Computed values

HSE06, of the electrons alone, at long wavelengths predicts that monoclinic LuHfTaO6 [#14] has a birefringence Δn of 0.056 and an index of refraction (n) of 2.018. HSE06, of the electrons alone, at long wavelengths gives monoclinic Lu2MgGeO6 [#14] a birefringence Δn of 0.033 and an index of refraction (n) of 1.938. r2SCAN, of the electrons alone, at long wavelengths predicts that triclinic Ba5Sr2O5(O2)2 [#2] has a birefringence Δn of 0.051 and an index of refraction (n) of 1.925. HSE06, of the electrons alone, at long wavelengths gives Ca2LaGa3HfSi2O14 [C2] a birefringence Δn of 0.038 and an index of refraction (n) of 1.785. r2SCAN, of the electrons alone, at long wavelengths predicts that monoclinic stannous tungstate [#15] has a birefringence Δn of 0.175 and an index of refraction (n) of 2.230. r2SCAN, of the electrons alone, at long wavelengths predicts that Y3BiO6 [R-3] has a birefringence Δn of 0.081 and an index of refraction (n) of 2.101. r2SCAN, of the electrons alone, at long wavelengths predicts that Y2MgZrO6 [P21/c] has a birefringence Δn of 0.059 and an index of refraction (n) of 2.023. r2SCAN, of the electrons alone, at long wavelengths predicts that double perovskite Ca2AlTaO6 has a birefringence Δn of 0.014 and an index of refraction (n) of 2.000. r2SCAN, of the electrons alone, at long wavelengths gives monoclinic ThHf2O6 [#14] a birefringence Δn of 0.090 and an index of refraction (n) of 2.131. r2SCAN, of the electrons alone, at long wavelengths predicts that rhombohedral barium orthoarsenate [#166] has a birefringence Δn of 0.018 and an index of refraction (n) of 1.813. HSE06, of the electrons alone, at long wavelengths gives monoclinic Gd2ScGaO6 [#14] a birefringence Δn of 0.039 and an index of refraction (n) of 2.047. HSE06, of the electrons alone, at long wavelengths gives orthorhombic yttrium hafnate [#40] a birefringence Δn of 0.037 and an index of refraction (n) of 1.993. HSE06, of the electrons alone, at long wavelengths gives monoclinic Lu2GaAlO6 [#14] a birefringence Δn of 0.029 and an index of refraction (n) of 1.957.